{"formula": "the reaction Nb(CH3)3Cl2* → Nb(CH3)2Cl2* + CH3* on Si-terminated NbSi2(10-12) precovered with 5.2 I per nm²", "case": "1.53 nm² cell", "xc": "RPBE//rev-vdW-DF2", "remark": "the layer rearranges into a higher form than its reference, and a lower one may exist; the reactant is unbound in this method, so this means little", "ETS − EIS, with the adsorbed reactant as initial state [eV]": 4.10}
{"formula": "decomposition of surface-bound SiBr(CH₃)₂ to surface-bound Si(CH₃)₂ and bromine adatom on W(110)", "xc": "r²SCAN+rVV10//rev-vdW-DF2", "remark": "the same calculation in rev-vdW-DF2 missed its lab check", "ETS − EIS, with the adsorbed reactant as initial state [eV]": 0.01}
{"formula": "the reaction SiHOC(CH3)(CHC(CH3)(O))* → acac* + SiH* on Co/Si-terminated CoSi2(110)", "case": "acac: acetylacetonate", "xc": "r²SCAN+rVV10//rev-vdW-DF2", "remark": "the same calculation in rev-vdW-DF2 missed its lab check; the surface itself rearranges; only an estimate, as no saddle converged", "ETS − EIS, with the adsorbed reactant as initial state [eV]": 0.54}
{"formula": "the reaction MoCp(CO)2(NO)* → MoCp(CO)(NO)* + CO* on Mo(110) precovered with 9.1 NH per nm²", "case": "1.75 nm² cell", "xc": "rev-vdW-DF2", "remark": "this method missed its lab check on clean surfaces' barriers; the layer has a lower arrangement that the search missed; the barrier may be too high, as the path starts above the reactants' lowest state", "ETS − EIS, with the adsorbed reactant as initial state [eV]": 1.34, "transition-state energy relative to the gas-phase reactant [eV]": -3.84, "difference in gas-referenced transition-state energy between the covered and clean surfaces (covered − clean) [eV]": 1.75}
{"formula": "reaction HCOOH* → COOH* + H* on Ru(0001) precovered with 1.3 hfac per nm²", "case": "1.59 nm² cell, hfac: hexafluoroacetylacetonate", "xc": "rev-vdW-DF2", "remark": "this method missed its lab check on clean surfaces' barriers; an adsorbed state may be short-lived", "ETS − EIS, with the adsorbed reactant as initial state [eV]": 0.41}
{"formula": "the reaction Pt(CH3)3(Cp)* → Pt(CH3)3* + (Cp)* on Si-terminated PtSi(011) (axes b < a < c) precovered with 17.7 Pt per nm²", "case": "1.58 nm² cell", "xc": "r²SCAN+rVV10//rev-vdW-DF2", "remark": "the same calculation in rev-vdW-DF2 missed its lab check on clean surfaces' barriers; an adsorbed state may be short-lived; the barrier may be far too high, as the path may not begin at the reactant's lowest pose; the surface itself rearranges", "ETS − EIS, with the adsorbed reactant as initial state [eV]": 0.41}
{"formula": "CH₃C(CH₂)CH₃* → CH₃C(CH₂)CH₂* + H* on the Al-terminated Ni₂Al₃(101̄1) surface", "xc": "r²SCAN+rVV10//rev-vdW-DF2", "remark": "the same calculation in rev-vdW-DF2 missed its lab check", "ETS − EIS, with the adsorbed reactant as initial state [eV]": 1.25, "transition-state energy relative to the gas-phase reactant [eV]": -0.30}
{"formula": "decomposition of surface-bound CH₂C(O)O to surface-bound CHC(O)O and hydrogen adatom on Pt(111)", "xc": "r²SCAN+rVV10//rev-vdW-DF2", "remark": "the same calculation in rev-vdW-DF2 missed its lab check", "ETS − EIS, with the adsorbed reactant as initial state [eV]": 0.72}